First-principles data

1. gaseous CoCp(CO)(py)⁻, doublet, anion of: carbonyl(cyclopentadienyl)(pyridine)cobalt: ωB97M-V//ωB97X-D3(BJ) (remark: spin-contaminated) ΔE_elec (quartet − doublet) 0.15 eV
2. gaseous Ni(OH)(dmap)⁺, doublet, cation of: (1-dimethylamino-2-propoxo)(hydroxo)nickel: r2SCAN-D4//ωB97X-D3(BJ) ΔE_elec (quartet − doublet) 0.47 eV
3. gaseous MnCp(CO)(CNMe)⁻, doublet, anion of: carbonyl(cyclopentadienyl)(methyl isocyanide)manganese: PBE0-D3(BJ)//ωB97X-D3(BJ) (remark: the quartet is spin-contaminated, so the true gap may differ much) ΔE_elec (quartet − doublet) 0.67 eV
4. gaseous CoCp(CO)(NCMe)⁺, doublet, cation of: (acetonitrile)(carbonyl)(cyclopentadienyl)cobalt: ωB97M-V//ωB97X-D3(BJ) ΔE_elec (quartet − doublet) 0.47 eV